Computed values

Ru2Al3 (I4/mmm), vacancy-mediated migration of W, Ru-site species + V_Ru pair, chemical-potential range cut off by elemental precipitation or spontaneous vacancies, stability against other compounds not imposed | RPBE on r2SCAN geometries (remark: the same calculation in r2SCAN missed its lab check; an upper bound; diffusion in real samples may be far faster) | activation energy of diffusion with equilibrium vacancies (Ru-rich): 5.14 eV | activation energy of diffusion with equilibrium vacancies (Al-rich): 3.46 eV
NbC (Fm-3m), vacancy-mediated migration of Ga, Nb-site species + V_Nb pair, chemical-potential range cut off by elemental precipitation or spontaneous vacancies, stability against other compounds not imposed | r2SCAN meta-GGA (remark: this method missed its lab check; diffusion in real samples may be far faster) | activation energy of diffusion with equilibrium vacancies (Nb-rich): 7.30 eV | activation energy of diffusion with equilibrium vacancies (C-rich): 7.24 eV
Zr (P63/mmc), vacancy-mediated migration of Mn, substitutional on the Zr site, paired with V_Zr | r2SCAN meta-GGA (remark: this method missed its lab check on differences between solutes) | activation energy of diffusion with equilibrium vacancies: 3.27 eV | activation energy of diffusion at a fixed vacancy concentration: 0.97 eV
AuAl2 (Fm-3m), vacancy-mediated migration of Ga, Al-site species + V_Al pair, chemical-potential range cut off by elemental precipitation or spontaneous vacancies, stability against other compounds not imposed | r2SCAN meta-GGA (remark: this method missed its lab check; diffusion in real samples may be far faster) | activation energy of diffusion with equilibrium vacancies (Au-rich): 2.21 eV | activation energy of diffusion with equilibrium vacancies (Al-rich): 2.93 eV